r2SCAN+rVV10//rev-vdW-DF2 run on the reaction CCHCHCCHCHCH2CO* + O* → CCHCHCCHCHCHCO* + OH* on Rh(211) (remark: the same calculation in rev-vdW-DF2 missed its lab check; the slab's lower magnetic state isn't used) finished: activation energy Ea (reference: reactants adsorbed separately) = 1.51 eV
optB88-vdW//rev-vdW-DF2 run on surface step MoCl* + H* → Mo* + HCl* on the Mo(111) surface (remark: the same calculation in rev-vdW-DF2 missed its lab check; freeing the products takes more than this barrier; the saddle is mainly another motion than the bond's breaking; a reactant or product has no intact minimum) finished: activation energy Ea (reference: reactants adsorbed separately) = 2.56 eV
RPBE//rev-vdW-DF2 run on reaction RuOF4* + Zn* → RuOF3* + ZnF* on the Ru(0001) surface (remark: the saddle is only one stage's, and another may be higher; DFT didn't follow the whole path; the top lies below the separated reactants or products) finished: activation energy Ea (reference: reactants adsorbed separately) = -0.01 eV
RPBE//rev-vdW-DF2 run on reaction Rh(C2H5)(PF3)2* + H* → Rh(PF3)2* + C2H6* on the Al/Rh-terminated RhAl(110) surface finished: activation energy Ea (reference: reactants adsorbed separately) = 0.35 eV
optB88-vdW//rev-vdW-DF2 run on Langmuir–Hinshelwood step cyclo[CCH2CH2CHCH(O)CH2CH2CH](a) + O(a) → cyclo[CCCH2CH2CH(O)CHCH2CH2](a) + OH(a) over Ir(211) (remark: the same calculation in rev-vdW-DF2 missed its lab check) finished: activation energy Ea (reference: reactants adsorbed separately) = 1.65 eV
rev-vdW-DF2 run on the reaction TiI4* + Si* → TiI3* + SiI* on Si-terminated C49-TiSi2(021) (axes a < c < b) (remark: this method missed its lab check; the surface itself rearranges) finished: activation energy Ea (reference: reactants adsorbed separately) = 0.41 eV